Computed values

r²SCAN gives W in an interstitial position in cubic Sc2O3 [Ia-3, #206] a Bader charge of the W atom (defect charge +6) of 3.02 e, a Bader charge of the W atom (defect charge +5) of 2.68 e, a Bader charge of the W atom (defect charge +4) of 2.33 e, a Bader charge of the W atom (defect charge +3) of 1.86 e, a Bader charge of the W atom (defect charge +1) of 1.19 e and a Bader charge of the W atom (defect charge 0) of 0.81 e.